DFT results

- intermetallic Pu₂Fe [P-62m]: PBEsol (remark: doubtful) density of states within about 0.2 eV of the Fermi energy 3.363 states/eV per atom, spin polarization near EF 71.59 %, highest spin magnetic moment among all atomic sites 4.801 Bohr magnetons
- VRhAuZn [I-4m2], on the lattice of TaRhAuZn: PBEsol density of states within about 0.2 eV of the Fermi energy 0.894 states/eV per atom, average Fermi velocity 2.143 10⁵ m/s, spin polarization near EF 68.87 %, highest spin magnetic moment among all atomic sites 1.202 Bohr magnetons
- Mo₂ReS₄Se₂ [Cm], at a pressure of 1 GPa: M11-L density of states within about 0.2 eV of the Fermi energy 0.356 states/eV per atom
- zirconium iron boride (ZrFe₅B₂) [Immm], NM calculation: LDA density of states within about 0.2 eV of the Fermi energy 1.513 states/eV per atom, energy difference E − E(FM start) 76.21 meV per Fe atom
- gold aluminum titanium oxide (AuAlTi₂O₆) [P4/mmm], at a pressure of 3 GPa: OFR2 (remark: doubtful: the average over energy may be far from the value at the Fermi level itself, and can even change the other way) density of states within about 0.2 eV of the Fermi energy 0.216 states/eV per atom
- lithium sodium fluoride (LiNa₂F₆) [P321]: LAK (remark: doubtful: a missing or small moment may come from starting with too little spin, or none) density of states within about 0.2 eV of the Fermi energy 1.716 states/eV per atom
- ZrMo₂Se₄Te₂ [Cm]: r2SCAN+rVV10 density of states within about 0.2 eV of the Fermi energy 0.471 states/eV per atom
- Ta6V2Pd [Immm], +1.5% uniaxial strain along [010], other dimensions held: vdW-DF-C09 density of states within about 0.2 eV of the Fermi energy 0.926 states/eV per atom
- intermetallic Pt₃AgCu₄ [Pmm2], -2% uniaxial deformation along [010]: HSE06 density of states within about 0.2 eV of the Fermi energy 0.326 states/eV per atom, E_strain 1.460 meV atom⁻¹, σ_uniaxial (tensile > 0) -1.450 GPa
- CsCl-type VRu: LDA density of states within about 0.2 eV of the Fermi energy 1.667 states/eV per atom, average Fermi velocity 3.015 10⁵ m/s, VRH shear modulus G 83.49 GPa, Hill-averaged Young's modulus 228.4 GPa, elastic stiffness c11 361.6 GPa, elastic stiffness c12 251.2 GPa
- TaRhCoZn [I-4m2]: HSE06 density of states within about 0.2 eV of the Fermi energy 0.248 states/eV per atom, average Fermi velocity 7.582 10⁵ m/s
- dimanganese phosphide [P6₃/mmc]: revTPSS (remark: doubtful: it relaxed to a cell whose proportions differ from the given one's by over 8%) density of states within about 0.2 eV of the Fermi energy 0.818 states/eV per atom
- intermetallic AuAg [I4₁/amd], relaxed from the Fddd structure: PBEsol density of states within about 0.2 eV of the Fermi energy 0.259 states/eV per atom, average Fermi velocity 12.22 10⁵ m/s, VRH shear modulus G 34.08 GPa, Hill-averaged Young's modulus 94.86 GPa, elastic stiffness c11 173.0 GPa, elastic stiffness c12 127.4 GPa
- intermetallic Fe₅Pt₄Ni [Pmmm]: HSE06 density of states within about 0.2 eV of the Fermi energy 0.403 states/eV per atom, spin polarization near EF -53.07 %, highest spin magnetic moment among all atomic sites 3.470 Bohr magnetons
- VMnPd6 [P4/mmm]: HSE06 density of states within about 0.2 eV of the Fermi energy 0.501 states/eV per atom, spin polarization near EF -44.84 %, highest spin magnetic moment among all atomic sites 4.497 Bohr magnetons
- α-Sr₂VO₄: LDA density of states within about 0.2 eV of the Fermi energy 0.339 states/eV per atom, spin polarization near EF 79.58 %, highest spin magnetic moment among all atomic sites 0.677 Bohr magnetons
- intermetallic Zn₂InSn₂ [I4/mmm]: LDA density of states within about 0.2 eV of the Fermi energy 0.380 states/eV per atom
- intermetallic CaScTl₆ [P4/mmm]: TPSS density of states within about 0.2 eV of the Fermi energy 0.668 states/eV per atom
- intermetallic YScGa₆ [P4/mmm]: HSE06 density of states within about 0.2 eV of the Fermi energy 0.335 states/eV per atom
- intermetallic MoNi₃ [P6₃/mmc]: PBEsol density of states within about 0.2 eV of the Fermi energy 1.050 states/eV per atom
- Lu3Co2Zn [P4/mmm]: WC density of states within about 0.2 eV of the Fermi energy 0.566 states/eV per atom, spin polarization near EF 8.64 %, highest spin magnetic moment among all atomic sites 0.414 Bohr magnetons
- Sb3GaN4 [P3m1], on the lattice of In3GaN4: r2SCAN+rVV10 density of states within about 0.2 eV of the Fermi energy 0.409 states/eV per atom
- niobium molybdenum fluoride (NbMoF₆) [R-3], in the VMoF₆ lattice: PBEsol density of states within about 0.2 eV of the Fermi energy 0.833 states/eV per atom, spin polarization near EF -100 %, highest spin magnetic moment among all atomic sites 2.290 Bohr magnetons
- Ag3Cl5 [C2/m], +1% uniaxial strain along [010]: PBEsol density of states within about 0.2 eV of the Fermi energy 0.287 states/eV per atom, E_strain 0.062 meV atom⁻¹, σ_uniaxial (tensile > 0) 0.219 GPa